AgP$_2$ (space group P2$_1$/c, No. 14); r2SCAN+rVV10; cell volume per atom 19.0 A^3/atom
Sc$_3$ON (space group R$\bar{3}$, No. 148); r²SCAN; volumetric mass density 3.99 g/cc; formation energy with respect to competing phases 190 meV atom⁻¹; cohesive energy 5.97 eV per atom; N(E$_F$) 0.55 per eV per atom
(110)-oriented AlSiCN surface (space group Pmn2$_1$, No. 31); r²SCAN; surface energy per unit area 2.47 J m⁻²
Cu7S3Cl4 (space group P3m1); r²SCAN; modulus of rigidity (G) 12 GPa; Young modulus 33 GPa
MgGa$_2$GeN$_4$ (space group Pmn2$_1$, No. 31); r²SCAN; average sound velocity v$_m$ 4.89 km/s; maximum speed of sound in any direction 8.09 km/s; min. single-crystal sound speed (all directions) 4.07 km/s; longitudinal acoustic impedance of the polycrystalline aggregate 40.7 MRayl; minimum lattice thermal conductivity at 300 K (Cahill model) 1.38 W/(m K)
CuPd$_2$Ir$_3$O$_6$ (space group P$\bar{3}$m1, No. 164); r²SCAN; net magnetic moment μ 0.00 μB/atom
Al3BS6 (space group P63); r²SCAN; incompressibility 33 GPa
TmTa$_5$B$_{12}$ (space group P6/mmm, No. 191); r²SCAN; volumetric mass density 11.83 g/cc; N(E$_F$) 0.267 per eV per atom
Cu$_2$In$_3$Sn (space group R3m, No. 160); r2SCAN, from the Fermi surface; average Drude plasma frequency 7.58 eV
NaLiMo2O2Br2F8 (space group P-1); r2SCAN+rVV10; net magnetic moment μ 0.00 μB/atom
Cu$_{13}$Mg$_3$Co$_4$Pt$_3$Rh$_3$O$_{26}$ (space group R3, No. 146), temperature: 300, grain: 50; Boltzmann equation in r2SCAN+U; κ$_l$,avg (300 K, phonon BTE, r2SCAN+U) 26.34 W/(m K); minimum over directions of the lattice thermal conductivity κ$_l$ at 300 K from Boltzmann transport using r2SCAN with a Hubbard U correction 23.95 W/(m K); κ$_L$,max/κ$_L$,min at 300 K from the r²SCAN+U phonon BTE 1.30; mean phonon Γ/ω at 300 K (r2SCAN+U BTE) 0.81 %; average lattice thermal conductivity at 300 K for a grain size of 50 nm (r2SCAN+U) 6.0 W/(m K)
(O$_2$)NbF$_6$ (space group Immm, No. 71); HSE; calculated minimum direct band gap 2.15 eV